First-principles data

(2×1)-reconstructed Si(100) surface with each dimer atom capped by one F, Cl atom (bonded to Si of the surface) of reacted ClF3 (split into Cl (on Si) and 3 × F (on Si)), surface coverage 0.85 nm⁻² by r²SCAN+rVV10 (remark: other products may be lower) => Cl(adsorbate)-Si(surface) bond distance 2.01 Å, height h above the top non-H atom of the adsorbate-free slab 0.9 Å
adsorbate-free Cu (111) facet, Cl atom (bonded to Si) of intact adsorbed SiCl3, surface coverage 1.14 nm⁻² by r²SCAN+rVV10 => internuclear distance of the chlorine-silicon bond 2.06 Å, height h above the top non-H atom of the adsorbate-free slab 3.5 Å
AlN(10-10) slab with each top Al terminated by a single NH<sub>2</sub> and each top N by a single H, Cl atom (bonded to Si; accepting an H bond from N; one of 2 alike) of intact adsorbed SiH2Cl2, surface coverage 1.08 nm⁻² by r²SCAN+rVV10 (remark: partly dissociated, with a bond stretched by over 18%) => internuclear distance of the chlorine-silicon bond 2.44 Å, d(H···A) of the H-bond accepted from N 2.30 Å, height h above the top non-H atom of the adsorbate-free slab 1.4 Å
adsorbate-free Rh (111) facet, Cl atom (in Cl3Si; bonded to Si) of the adsorbed product of the step SiCl4 → SiCl3* + Cl*, surface coverage 1.01 nm⁻² by r²SCAN+rVV10 (remark: the product may have lower forms) => internuclear distance of the chlorine-silicon bond 2.05 Å, height h above the top non-H atom of the adsorbate-free slab 3.8 Å